Ga vacancy near the HfO2/GaN(0001) interface, in GaN, 3.5 Å from interface 1 (GaN (0001), Ga face, against HfO2), 4 N neighbours by HSE06 (remark: one site in one model; the defect moves or rebonds away from this site; includes a wider rearrangement of the stack; this method missed its lab check; includes rebonding) => ΔQ (+2/-2) 25.7 amu^½ Å
interstitial O near SiO2 on Si-strained Si0.75Ge0.25(001), Si0.75Ge0.25, 1.7 Å from interface 1, bonding to Si: 3 at charge +2, 2 at charge 0 by HSE06 (remark: one site in one model; one charge is only metastable; this method missed its lab check; includes rebonding) => ΔQ (+2/0) 14.5 amu^½ Å
AlN, Ga_Al–V_N pair, net spin moment: 0 μB for charge -1, 1 μB for charge -2, metastable defect configuration for charge -1 by HISS => ΔQ (-1/-2) 2.63 amu^½ Å, maximum atomic displacement between charge states -1 and -2 0.23 Å
rutile SnO2, V_Sn, net spin moment: 0 μB for charge 0, 1 μB for charge -1, metastable defect configuration for charge 0 by DD-r2SCAN (remark: the same atoms are lower as another defect) => ΔQ (0/-1) 6.32 amu^½ Å, maximum atomic displacement between charge states 0 and -1 1.01 Å
MgO, N_O, net spin moment: 1 μB for charge 0, 0 μB for charge -1 by DD-r2SCAN => ΔQ (0/-1) 1.38 amu^½ Å, maximum atomic displacement between charge states 0 and -1 0.10 Å
4H-SiC in #186, S_C–V_C pair, hexagonal–hexagonal C site pair, spin magnetic moment per defect of 1 μB at charge +1 and 0 μB at charge 0 by HSE06 => ΔQ (+1/0) 1.54 amu^½ Å, maximum atomic displacement between charge states +1 and 0 0.24 Å
baddeleyite-type HfO2, Ti_Hf–N_i pair, net spin moment: 1 μB for charge +2, 0 μB for charge +1 by r²SCAN => ΔQ (+2/+1) 3.25 amu^½ Å, maximum atomic displacement between charge states +2 and +1 0.48 Å
cubic Y2O3 in #206, Ca_Y, 6-fold O-coordinated Y site, mean distance 2.28 Å, total magnetic moment 2 μB for q = +1 and 1 μB for q = 0 by HISS (remark: the same atoms are lower as another defect) => ΔQ (+1/0) 2.90 amu^½ Å, maximum atomic displacement between charge states +1 and 0 0.16 Å
α-quartz SiO2, B_Si–P_Si pair, net spin moment: 1 μB for charge -1, 0 μB for charge -2, metastable defect configuration for charge -1 by DD-r2SCAN (remark: one charge is never the lowest (negative U); the pair isn't bound at some charges) => ΔQ (-1/-2) 8.10 amu^½ Å, maximum atomic displacement between charge states -1 and -2 1.37 Å
a Ga vacancy near the interface of Al2O3 on In0.5Ga0.5As(110), 9.1 Å into the In0.5Ga0.5As from interface 2, the lower (110) face of In0.5Ga0.5As against Al2O3, at a site bonded to 4 As by HSE06 (remark: one site in one model; one charge is only metastable; the defect moves or rebonds away from this site; this method missed its lab check; includes rebonding) => ΔQ (+3/+1) 33.0 amu^½ Å
wurtzite GaN in P63mc, Cd on Ga's site next to a vacancy of Ga, net spin 2 μB at charge 0 and 3 μB at charge -1, in a metastable form at charge 0 by r²SCAN (remark: the same atoms are lower as another defect; may be a broken-symmetry spin state; the spin is unsure) => ΔQ (0/-1) 1.26 amu^½ Å, maximum atomic displacement between charge states 0 and -1 0.10 Å
Si, N_i–O_i pair, net spin moment: 0 μB for charge +1, 1 μB for charge 0 by r²SCAN (remark: one charge is never the lowest (negative U)) => ΔQ (+1/0) 4.65 amu^½ Å, maximum atomic displacement between charge states +1 and 0 0.78 Å
interstitial oxygen near the interface between amorphous HfO2 and monolayer WSe2, 0.2 Å into the monolayer WSe2 from interface 1, bonded to 1 Hf + 1 Se at charge 0, bonded to 3 Hf at charge -2 by HSE06+D3(BJ) (remark: one site in one model; one charge is only metastable; the defect moves or rebonds away from this site; its depth differs with its charge; this method missed its lab check; includes rebonding) => ΔQ (0/-2) 21.5 amu^½ Å
C in Fd-3m, Mn on C's site, net spin 2 μB at charge +1 and 1 μB at charge 0 by r²SCAN => ΔQ (+1/0) 0.20 amu^½ Å, maximum atomic displacement between charge states +1 and 0 0.02 Å
an O vacancy near the interface of ZrO2/SiO2 on Si(001), 0.1 Å into the amorphous ZrO2 from interface 3, the second interface of SiO2 with ZrO2, at a site bonded to 1 Si + 2 Zr by HSE06 (remark: one site in one model; one charge is only metastable; this method missed its lab check; includes rebonding) => ΔQ (+1/0) 9.0 amu^½ Å
InGaZnO4 in #10, N_O–Sn_Ga pair, cation-ordered model, O sublattice site surrounded by 2 Ga + 2 Zn at 2.03 Å on average, spin moment 1 μB at charge +1 and 0 μB at charge 0, higher-energy local minimum at charge 0 by HSE06 => ΔQ (+1/0) 3.33 amu^½ Å, maximum atomic displacement between charge states +1 and 0 0.23 Å